Task: estimate the r2SCAN result for tetragonal BeSb2Si (#122).
Answer: Debye temperature from elastic wave velocities 347.4 K

Task: estimate the PBEsol result for orthorhombic Al3Ca2 (#43).
Answer: Debye temperature from elastic wave velocities 411.8 K